Within RPBE, fluorine diffusion along the CSL heterointerface of Cu(111) and Ru(0001) (matched at 13:12 surface cells, rotated by 16.1°, Ru strained by -2.7% and -2.7%) (remark: the same calculation in r2SCAN missed its lab check; an idealized interface) is found to have a relative energy of substitutional F, referenced to the most stable F state there of 0.00 eV, an energy of the F_Cu–V_Cu pair relative to the most stable F state there of 0.48 eV and an energy of the F interstitial relative to the lowest-energy F configuration there of 0.68 eV.